Computed values

crystal; space group; system; theory; remark; result
reaction acac* → CH3C(O)CHC(CH2)O* + H* on Si-terminated NiSi2(111); -; acac: acetylacetonate; harmonic transition-state theory on optB88-vdW//rev-vdW-DF2; the same calculation in rev-vdW-DF2 missed its lab check on barriers; "log10 of the forward rate constant in s⁻¹ at 200 °C 7.4; log10 of the forward rate constant in s⁻¹ at 300 °C 8.2; log10 of the forward rate constant in s⁻¹ at 400 °C 8.7; log10 of the backward rate constant in site⁻¹ s⁻¹ at 300 °C and unit coverages 7.8"
second intermediate in the aqueous cleavage of the Si-Si bond of SiH3-SiH3 (a cluster model of silicon) by HF2⁻; -; "3 further explicit waters, etchant at 1 mol/L, associative path; at this point: with the bond broken and a new group on the center"; ωB97M-V/SMD//B3LYP-D4; -; "central Si atomic charge (IAO) 1.06 e; q_IAO(leaving Si) -0.28 e; WBI(Si–F, new bond) 0.55"
oxidation of the Si–H bond in the silicon cluster model Si(SiH3)(OH)2–H by aqueous H2O2; -; 3 further explicit waters, etchant at 1 mol/L, multistep oxidation; PBE0-D3(BJ)/SMD//B3LYP-D4; this method missed its lab check; "Gibbs free energy of the reactant complex relative to the separated reactants at 25 °C 15.3 kJ/mol; free energy of the adduct intermediate relative to the isolated reactants at 25 °C 70.1 kJ/mol; ΔG‡ of TS2 for H transfer with O–H formation, Si–H cleavage and O–O cleavage at 25 °C, measured from the separated reactants 99.7 kJ/mol; relative Gibbs energy of the post-reaction complex (25 °C, separated reactants as zero) -434.7 kJ/mol"
atomic N adsorbed on hydroxylated α-Al2O3(0001), with 15.3 bridging OH per nm²; -; coverage 0.73 per nm², reacted: NH (with H from the surface, on O); RPBE-D3//r2SCAN+rVV10; "not checked against measurements; other products may be lower"; adsorption energy of the reacted state relative to the gas-phase molecule (negative if exothermic) -2.12 eV
bare Mo(110) versus amorphous Si3N4 with 4.3 NH2 and 4.3 NH per nm²; -; "initial uptake of bis(tert-butylimido)bis(dimethylamido)molybdenum after the inhibitor acetylacetone (enol) (100 Pa; a layer with a one-molecule gap in each cell wherever it stays), precursor at 10 Pa"; transition-state theory on rev-vdW-DF2//r2SCAN+rVV10 (no better than guessing on published processes); "this method missed its lab check on sticking probabilities; first steps on ideal surfaces, not a film's selectivity; one patch of a glass that a learned potential made; the limits are for a further step that takes 1 s or no time; the slab has a lower form; this approach missed its lab check on selectivity; uptake on Mo(110) may be too low"; "lower limit of log10 of the uptake-rate ratio Mo(110)/Si3N4 at 350 °C -13.8; upper limit of log10(R_Mo(110)/R_Si3N4) for uptake at 350 °C -11.9"
beta-Si3N4; P63/m; platinum substitutional on silicon, net spin 1 μB at charge +1 and 0 μB at charge 0; DD-r2SCAN; "a lower electronic state was found; such barriers missed their lab check, and real ones can be far lower"; "classical hole capture barrier at charge 0 from the configuration coordinate diagram 0.24 eV; hole capture barrier from Marcus theory (initial charge state 0) 0.19 eV"
H atom transfer from adsorbed CH3C(CH)NH2 to the Si-terminated CoSi2(111) surface, leaving CH3C(CH)NH*; -; -; rev-vdW-DF2; not checked against measurements; energy change of the surface reaction, each species adsorbed on its own -0.61 eV
Pd7P3; R-3; r2SCAN structure; r2SCAN+SOC; -; "a-axis ρ₀λ figure of merit in the constant-mean-free-path approximation 24.9 ×10⁻¹⁶ Ω m²; resistivity–mean free path product for transport along c, constant-λ approximation 21.8 ×10⁻¹⁶ Ω m²; resistivity times electron mean free path (same λ for all states, from the directional mean of the conductivity) 23.8 ×10⁻¹⁶ Ω m²"
InP; -; beryllium substitutional on indium, charge -1, no free-carrier scattering, 1e20 defects/cm³, 300 K, relaxation-time approximation; PBEsol (partly with r2SCAN force constants) + T-matrix and Boltzmann transport; "the same calculation in r2SCAN missed its lab check on dopants that give free carriers; the defect's scattering is probably a little low"; "phonon frequency at 50% cumulative lattice thermal conductivity 1.2 THz; MFP below which phonons contribute 50% of the lattice thermal conductivity 480 nm"
an isolated pair of neutral Ne and Xe atoms; -; lowest electronic state found; scalar-relativistic r2SCAN; -; "energy of the next electron configuration found above the lowest at 0.2 Å separation 0.30 eV; energy of the next electron configuration found above the lowest at 0.25 Å separation 0.81 eV; energy of the next electron configuration found above the lowest at 0.4 Å separation 0.02 eV; energy of the next electron configuration found above the lowest at 0.45 Å separation 0.01 eV; energy of the next electron configuration found above the lowest at 0.5 Å separation 0.30 eV; energy of the next electron configuration found above the lowest at 0.6 Å separation 0.21 eV"
bare C54-phase TiSi2(001); -; "reaction [C4H9O3P]* + Ru(tmm)(CO)3 → [C4H9O3P]Ru(tmm)(CO)2* + CO (Ru(tmm)(CO)3 = tricarbonyl(trimethylenemethane)ruthenium) at a full inhibitor layer of butylphosphonic acid (bound by BuPO3H2 → PC4H10O3* + H*; 3.8 per nm²), 1.57 nm² cell"; r2SCAN+rVV10; the slab has a lower form; "Bader charge of the reacting O atom at the transition state -1.53 e; Bader charge of the reacting Ru atom at the transition state 0.85 e; Bader charge of the reacting C atom at the transition state 1.18 e"
aqueous-phase reaction of HF, aided by H3O⁺, with the silicon nitride model compound Si(NH2)3-N(SiH3)2 to break the Si–N bond; -; 3 further explicit waters, etchant at 1 mol/L, its parts already together, associative path; ωB97M-V/C-PCM//B3LYP-D4; this method missed its lab check; "Gibbs free energy of the fourth intermediate (adduct) relative to the separated reactants at 25 °C -169.4 kJ/mol; free energy of TS5 (2 H transfers) relative to isolated reactants at 25 °C -76.6 kJ/mol; free-energy difference at 25 °C (fifth intermediate, an adduct, minus separated reactants) -99.5 kJ/mol; relative free energy of TS6 (Si-N scission, 25 °C, isolated reactants = 0) -96.4 kJ/mol; relative Gibbs energy of the post-reaction complex (25 °C, separated reactants as zero) -198.2 kJ/mol"